a 2-atom Mg cluster on Si(111), with one CH3 on each top Si atom, lowest heaped or upright form by r2SCAN+rVV10 => shortest Mg-Mg bond length in the cluster 3.53 Å, minimum distance to surface H atoms 3.59 Å, total Bader charge of the cluster 0.05 e, cluster-projected net spin moment, Hirshfeld scheme 0.0 μB, cluster–substrate binding energy excluding the relaxation of the detached cluster (positive = bound) 0.13 eV
reaction Ru(cod)(CO)3* → Ru(cyclo[CCH2CH2CHCHCH2CH2CH])(CO)3* + H* on Ru(0001) precovered with 7.5 CO per nm², 1.59 nm² cell, cod: 1,5-cyclooctadiene by RPBE//rev-vdW-DF2 => saddle-point energy with respect to the gaseous reactant 1.82 eV, change in apparent activation energy relative to the clean surface, both measured from the gas phase 2.48 eV
bare hexagonal La2O3(0001), F atom (bonded to 3 La of the surface; F-surface La 2.46 to 2.59 Å) of reacted XeF2 (split into Xe (on La) and 2 × F (on La)), coverage 0.83 per nm² by r2SCAN ΔSCF on r2SCAN+rVV10 geometries (remark: its lab check passed, but had no case like this; other products may be lower; a little less sure, as it converged slowly) => F 1s core ionization energy (relative to the vacuum level of the surface with no adsorbate, calibrated using one experimental peak) 689.06 eV
cubic HfN (Fm-3m), isolated [100] nanowire with a diameter of 1.02 nm, made, 32 atoms per unit cell, composition Hf16N16 by r2SCAN meta-GGA (remark: this method missed its lab check on elements' work functions) => Φ 2.29 eV
aqueous-phase [Hf(C2H4NO2)(OH)2(H2O)3]+, pentagonal bipyramidal, singlet, ligand bound by 1 amine N and 1 carboxyl O; ligand, in any protonation state: glycinate by ωB97M-V/SMD//B3LYP-D4 with 12 explicit outer waters => net intrinsic atomic orbital charge of the outer-sphere water molecules 0.22 e
4H-SiC (P63mc), S on C's site next to interstitial C, 4H polytype, charge +1, C1 symmetry, local vibrational mode: the 2nd highest of 2 found about its light atoms, mainly a stretch of Si-C by r2SCAN meta-GGA (remark: may lie within the host's longitudinal optical band) => harmonic frequency ω 978 cm-1, harmonic vibrational wavenumber after ¹²C → ¹³C isotopic substitution of the defect's C 969 cm-1
cubic O3Y2 (Ia-3), substitutional aluminum impurity at the yttrium site neighboring a substitutional aluminum impurity at the yttrium site (Al_Y–Al_Y), charge 0, Y position with CN 6 and d(Y–O) = 2.25–2.33 Å, plus Y position with CN 6 and d(Y–O) = 2.28 Å by r2SCAN meta-GGA (remark: such values missed their lab check) => O 1s binding energy shift relative to defect-free bulk in the initial-state approximation (single atom 1.5 Å from the defect centre) -0.57 eV, O 1s binding energy shift relative to defect-free bulk in the initial-state approximation (single atom 1.7 Å from the defect centre) -0.46 eV, O 1s binding energy shift relative to defect-free bulk in the initial-state approximation (single atom 2.5 Å from the defect centre) -0.05 eV, O 1s binding energy shift relative to defect-free bulk in the initial-state approximation (single atom 2.7 Å from the defect centre) 0.16 eV, initial-state O 1s core-level binding-energy shift relative to the perfect crystal (single atom 2.8 Å from the defect center, lower value of the 2 inequivalent sites at that distance) -0.13 eV, initial-state ΔEB(O 1s) w.r.t. perfect crystal (one atom at r = 2.8 Å from defect center, higher-valued of 2 site types at this r) 0.10 eV
isolated C atom on free-standing pristine single-layer 1H-WS2 by RPBE-D3(0) on r2SCAN+rVV10 geometries (remark: barely checked against measurements; a lower state that displaces an atom of the sheet isn't counted) => E(host) + E(free atom) − E(host + atom) at the lowest-energy site 2.49 eV
V_Ga near the interface of pseudomorphic Al0.5Ga0.5N on GaN(0001), GaN (000-1) N-face against Al0.5Ga0.5N, interface 2, 1.0 Å into Al0.5Ga0.5N, site bonded to 4 N by HSE06 hybrid DFT (remark: one site in one model; the defect moves or rebonds away from this site; this method missed its lab check; includes rebonding) => 1D configuration coordinate offset ΔQ, charge states +3/0 11.2 amu^½ Å
the gas-phase dissociative ionization e⁻ + W(PF3)4 → W(PF3)3 + PF3⁺ + 2 e⁻ by B2GP-PLYP-D3(BJ)//ωB97X-D3(BJ) (remark: not checked against measurements) => 0 K thermochemical threshold energy 13.20 eV
clean (111) surface of Cu2O, intact adsorbed iPrOH, θ = 0.81 nm⁻² by r2SCAN on r2SCAN+rVV10 geometries (remark: another termination may be more stable; the surface is metastable, as it has a lower form; includes a rearrangement of the slab) => vacuum-level shift upon adsorption (vs. the adsorbate-free surface) -0.95 eV
clean Al(111) surface, O atom (in C5O5W; bonded to C; one of 5 alike) of the adsorbed product of the step W(CO)6 → W(CO)5* + CO*, θ = 0.91 nm⁻² by PBEsol ΔSCF on r2SCAN+rVV10 geometries (remark: its lab check passed, but had no case like this; the product may have lower forms) => BE(O 1s) relative to the Fermi edge with single-line experimental calibration 532.71 eV